Computed values

crystal, symmetry, case, functional, remark, result
Al₃Sc, "Pm3̄m, No. 221", "L12 structure, in tension along [211], other stresses relaxed", r2SCAN, past the first instability in r2SCAN, "lowest normal-mode frequency of a small supercell at tensile strain ε = 17.5% (centre-of-mass translations omitted, negative for an unstable mode) -1.49 THz; lowest normal-mode frequency of a small supercell at tensile strain ε = 20% (centre-of-mass translations omitted, negative for an unstable mode) -2.09 THz"
SiC, "P6₃mc, No. 186", "6H polytype, in shear on (0001) along [1-100], other stresses relaxed", r2SCAN, -, lowest zone-center optical phonon frequency at 24.5% shear strain (negative if imaginary) 2.79 THz